Calculated properties

MgHfN2 (I41/amd) | DFT-HSE06 | computed smallest direct gap 1.795 eV
C6H9N3S2 (No. 4), +3% biaxial strain in the (001) plane | DD-r2SCANH | computed smallest direct gap 4.365 eV
C4H9Cl2F3O3PSeSb (No. 14) | HSE06+D3(BJ) | computed smallest direct gap 4.699 eV | hole mass (harmonic mean over directions) 3.381 m_e
SnInBiTe4, atomically thin sheet | revTPSS | computed smallest direct gap 0.738 eV
CsRbNaAs (P63mc), at 4 GPa | DFT-PBEsol | computed smallest direct gap 0.677 eV
La2ScInO6 (C2/m) | DFT (LDA) | computed smallest direct gap 4.199 eV
P2O3 (Cmc21) | WC | computed smallest direct gap 3.857 eV
CdZnSnSe4 (No. 82) | DFT-PBEsol | computed smallest direct gap 0.771 eV
C8H4N2Se2 (No. 14) | mBEEF | computed smallest direct gap 3.151 eV
Mg7S3Te4 (No. 160) | DFT-HSE06 | computed smallest direct gap 2.319 eV
scheelite-type BaMoO4 (I41/a), +3% biaxial strain in the (001) plane | B3PW91 | computed smallest direct gap 5.963 eV [observed: unstrained BaMoO4 (scheelite, I41/a): optical gap = 4.3 eV (powder, solid-state synthesis at 900 C, crystallite size 154 nm, UV-Vis absorption)]
C11H15AgCl2N2O2 (No. 1) | r2SCAN+D3(BJ) | computed smallest direct gap 0.941 eV
Zn2SnSiO6 (No. 146) | GW (G0W0@PBE) | computed smallest direct gap 3.970 eV
Mg3BN3 (P4/mmm), +1% uniaxial strain along [001] | DFT-HSE06 | computed smallest direct gap 1.671 eV | energy relative to the unstrained cell 0.844 meV/atom | uniaxial stress, positive in tension 2.699 GPa
Sn3AsO4F3 (No. 1), on the lattice of Ge3AsO4F3 | DFT-r2SCAN | computed smallest direct gap 3.629 eV
C5H4F2OS2 (No. 15), +1.5% biaxial strain in the (100) plane, other dimensions held | HSE06+D3 | computed smallest direct gap 4.567 eV
CsBrF6 (R-3m), -1.5% uniaxial strain along [0001] | vdW-DF3-opt1 | computed smallest direct gap 4.194 eV
Au2AlGaSSe3 (No. 1) | M06-HF | computed smallest direct gap 8.027 eV
K2HfHF5 (No. 38), at 4 GPa | B3PW91 | computed smallest direct gap 7.300 eV | median energy of the optical transitions 14.30 eV
C22H32Te4 (No. 2) | rVV10 | computed smallest direct gap 0.621 eV
Pb2CdSnTe4 (R3m) | AM05 (remark: doubtful: the gap is so narrow that the bands may be crossed or inverted) | computed smallest direct gap 0.575 eV
C8H4N2 (P21/c), at 2 GPa | rVV10 | computed smallest direct gap 2.807 eV
LiScZr2O6 (No. 146) | GW (G0W0@PBEsol) | computed smallest direct gap 6.364 eV
Y3Al3Ta2O14 (C2) | DFT-HSE06 | computed smallest direct gap 5.126 eV